Computed values

| Crystal | Symmetry | System | Theory | Remark | Result | lab value |
|---|---|---|---|---|---|---|
| RuMo2IrSi8 | Cmmm | - | PET-OMAD-S (machine-learned potential) | - | compression modulus 164 GPa | - |
| Sc2MnAlC | P4/mmm | - | PBEsol | - | average volume per atom 14.9 Å3/atom | - |
| Hf4CN (010) surface | Cmmm | t_film = 7.6 Å | PBE | - | surface energy 2.12 J/m2 | - |
| Al2GeSiO7 | Cm | (010) surface, 3.9 Å film | PBEsol | - | surface energy 2.19 J/m2 | - |
| ordered Zn0.75Cd0.25SeO3 | P-1 | - | HSE06 | doubtful: it includes the strain energy of another functional's geometry | ΔH_mix relative to CdSeO3 (Pnma) and ZnSeO3 (Pnma) 4.654 meV per atom | - |
| ordered In0.2Ga0.6Al0.2P0.4As0.6 | Cm | - | r2SCAN | - | harmonic average of the effective mass of holes over crystal directions 0.195 m_e; ΔH_mix relative to In4AlP2As3 (Cm) and Ga4AlP2As3 (Cm) 7.666 meV per atom | - |
| NiAl2In | P2/m | - | PBE | - | mean bond length at the Al site for 3-fold coordination 2.710 angstrom; mean bond length at the In site for 3-fold coordination 2.604 angstrom | - |
| FeCoB2 (100) surface | Pmn21 | t_film = 7.5 Å | PBE | - | mean nearest-neighbour distance 1.933 angstrom; height difference between the highest and lowest nuclei in the film 5.895 angstrom; smallest interatomic separation 1.784 angstrom | - |
| rock-salt AgCl | - | - | TPSS | - | computed energy band gap 0.98 eV | band gap = 3.2 eV (298 K) |
| B1 ZnO | - | - | PBE | - | volumetric mass density 6.662 g/cm^3; mean nearest-neighbour distance 2.165 angstrom; mean bond length at the Zn site for 6-fold coordination 2.165 angstrom | density = 6.91 g/cm³ (rock salt) |
| HfP | Fm-3m | - | PBE | - | enthalpy of formation -1.23 eV per atom | - |
| AgAuCuSn (11-20) surface | P3m1 | t_film = 4.2 Å | PET-OMAD-S (machine-learned potential) | - | surface energy 0.87 J/m2 | - |
| beta-GaSe | - | nanosheet, N = 2 layers | HSE06@PBE | - | electron affinity χ 3.66 eV | GaSe (phase not stated): electron affinity = 3.35 eV |
| PbSnSSe | R3m | (11-20) surface, 12.6 Å film | rVV10 | - | computed energy band gap 1.16 eV | - |
| γ′-Ni3Al (111) surface | Pm-3m | t_film = 4.1 Å | MEAM (force field) | - | surface energy 1.65 J/m2 | - |
| Cs2InBiBr4Cl2 | I4/mmm | - | PBE | - | volumetric mass density 3.953 g/cm^3; mean nearest-neighbour distance 3.105 angstrom; length of lattice vector a 8.485 angstrom; lattice constant c 11.44 angstrom; mean bond length at the Cl site for 2-fold coordination 2.859 angstrom; mean bond length at the Br site for 2-fold coordination 3.000 angstrom | - |